Simulation summary

Within PBEsol, the band of the antisymmetric N-H stretch of weakly hydrogen-bonded NH2 bonded to N (one mode per cell) at the reacting site after the step O-MoCl4* + N2H4 → O-MoCl3(NHNH2)* + HCl (earlier: MoCl5 binds at O-H and loses Cl as HCl) on α-cristobalite SiO2(101) with a single-silanol density of 4.9 nm⁻² (1.6 nm² cell) (remark: such values missed their lab check in r2SCAN+rVV10; the product may have lower forms) is found to have a harmonic wavenumber of 3479 cm-1. Within r2SCAN+rVV10//rev-vdW-DF2, the reaction Cu(hfac)(vtms)(g) + 21/8 O3(g) → Cu(s) + vtms(g) + 5/4 CF4(g) + 7/8 CO2(g) + 23/8 CO(g) + 21/8 O2(g) + HF(g) (hfac: hexafluoroacetylacetonate, vtms: vinyltrimethylsilane, SiC5H12) (remark: this method missed its lab check, putting depositions too far uphill) is found to have an electronic reaction energy of -7.80 eV, a reaction free energy with each gas at 1 bar (200 °C) of -12.54 eV, a reaction free energy with each gas at 1 bar (300 °C) of -13.47 eV and a reaction free energy with each gas at 1 bar (400 °C) of -14.38 eV. Within LAK with a full core hole on r2SCAN geometries, an O atom (neighbours Ga at 1.88 Å (which has 4 O), Ga at 2.01 Å (5 O), In at 2.13 Å (5 O), In at 2.45 Å (5 O); 3.39 Å from the defect) at an O vacancy (charge 0; the missing O was bonded to 1 In, 1 Ga and 2 Zn; nearest metals In at 1.7 Å, Zn at 1.9 Å, Zn at 2.2 Å, Ga at 2.6 Å and In at 3.6 Å) in amorphous indium gallium zinc oxide with an atomic ratio of In:Ga:Zn = 3:2:1 (1 eV broadening, energy scale calibrated to ZnO's measured peak) (remark: such values missed their lab check; a learned potential made the glass; includes a lasting rearrangement of the glass) is found to have an onset of the O K-edge absorption (where the cross-section reaches 0.25 Mb) of 532.45 eV, a centroid of the O K-edge absorption (over 528 to 548 eV) of 538.39 eV, a peak energy of the O K-edge absorption (1st of 3 peaks) of 534.1 eV, a peak energy of the O K-edge absorption (2nd of 3 peaks) of 537.7 eV and a peak energy of the O K-edge absorption (3rd of 3 peaks) of 546.8 eV. Within ωB97M-V/SMD//B3LYP-D4, the fourth transition state in the aqueous cleavage of the Si-Si bond of SiF3-SiH(SiH3)2 (a cluster model of silicon) by OH⁻ (3 further explicit waters, etchant at 1 mol/L, associative path; at this point: H transfer) is found to have an intrinsic atomic orbital charge on the central Si of 2.05 e and an intrinsic atomic orbital charge on the leaving Si of -0.30 e. Within HSE06, an Au substitutional on Si (Au(Si)) in 4H-SiC (4H polytype, charge +1, spin 1, on the hexagonal site of Si, about Cs symmetry, nucleus: Si with 4 C at 1.86 to 1.88 Å, 1.86 Å from the atom with the most spin, mean of 2 alike) (remark: the ground state is unsure; the isotropic part lacks core polarization) is found to have an isotropic ²⁹Si hyperfine coupling a of 8.19 MHz and an axial ²⁹Si hyperfine coupling b (A∥ = a + 2b) of -0.20 MHz. The complex formed by the N self-interstitial and a Ge substitutional on Ga (N(i)–Ge(Ga)) in GaN (in its lowest form at each charge) was studied in HSE06 (remark: the pair may not be bound; not checked against measurements), where its transition level above valence band (+2/+1) equals 1.14 eV, its pressure coefficient of the transition level's height above the valence band (+2/+1) equals -11 meV/GPa and its pressure coefficient of the transition level's depth below the conduction band (+2/+1) equals 49 meV/GPa. A W atom (bonded to 1 H at 1.76 Å and 10 W at 2.62 to 3.21 Å; bonded to the added H; in the electrode's outer plane) at H on O's site (1.5 Å into the amorphous Al2O3 from the electrode's outer plane) in a stack of amorphous Al2O3 layer between (110)-oriented tungsten electrodes with an additional 6.2 oxygen atoms per square nanometre was studied in PBEsol ΔSCF on r2SCAN geometries (remark: atoms' shifts narrowly missed their lab check; one small model of the interface; the stack has a lower, rebuilt form; includes a wider rearrangement of the stack; atoms move off their sites), where its core-level W 4f7/2 binding energy (from the Fermi level, calibrated to one measured line) equals 30.59 eV, its core-level W 4f binding-energy shift (relative to the mean line inside the electrode without the defect) equals -0.56 eV, its initial-state part of the W 4f shift (relative to the mean line inside the electrode without the defect) equals -0.50 eV and its final-state (screening) part of the W 4f shift (relative to the mean line inside the electrode without the defect) equals -0.06 eV. a ferroelectric o-phase (Pca21) Hf0.5Zr0.5O2 (001) layer between two grounded Ti-terminated TiN (111) contacts (8 cation planes thick, ordered alloy, rock-salt TiN strained to fit the film, abrupt single-domain model, polarization counted from cubic fluorite, with 1/2 O removed for each outermost cation at its top interface, at the bottom electrode) was studied in PBEsol with a finer k-mesh on r2SCAN+rVV10 geometries (remark: the same calculation in r2SCAN+rVV10 missed its lab check; includes any change in the interface's bonding), where its change in the electron barrier on polarization switching (pointing away from the electrode minus toward it) equals 0.50 eV.